W5Ir (space group Cmmm) by SevenNet-l3i5 (machine-learned potential) => bulk modulus B_0 312 GPa
MgCuZn2Se4 (space group I-42m) by PET-OMat-S (machine-learned potential) => bulk modulus B_0 54 GPa
MgCu2SiSSe3 (space group Cm) by PET-MAD-S 1.6 (machine-learned potential) => bulk modulus B_0 66 GPa
TiCoIrAl (space group P4222) by MACE-MPA-0 (machine-learned potential) => bulk modulus B_0 200 GPa
Sc2Ru4GaTl (space group P4/mmm) by PET-MAD-S 1.6 (machine-learned potential) => bulk modulus B_0 167 GPa
OsPt4Ni3 (space group I4/mmm) by PBEsol => bulk modulus B_0 275 GPa
AgZn2GaTe4 (space group I-42m) by SevenNet-0 (machine-learned potential) => bulk modulus B_0 39 GPa
Ti7Mo (space group P4/mmm) by SevenNet-0 (machine-learned potential) (remark: doubtful: it relaxed to a cell whose proportions differ from the given one's by over 8%) => bulk modulus B_0 118 GPa
C14F8S2 (space group P21/c) by rVV10 => bulk modulus B_0 14 GPa
In2BiAs (space group P-4m2) by PBEsol => bulk modulus B_0 44 GPa
Pt4Cd3Al (space group I4/mmm) by HSE06 (remark: doubtful) => bulk modulus B_0 163 GPa
NpSb (space group P4/mmm) by HSE06 (remark: doubtful: it relaxed to a cell whose proportions differ from the given one's by over 8%) => bulk modulus B_0 65 GPa
CdPbSSe (space group R3m) by PET-OMAD-S (machine-learned potential) => bulk modulus B_0 63 GPa
VCu3 (space group P63/mmc), constrained to the VPd3 lattice by PBEsol => bulk modulus B_0 63 GPa
Sc2CrMnCSi2 (space group Cm), ordered Cm structure with 33% unlike-atom pairs by MACE-MPA-0 (machine-learned potential) => bulk modulus B_0 125 GPa
Ru2As3P (space group Pm) by PET-OMAD-S (machine-learned potential) => bulk modulus B_0 159 GPa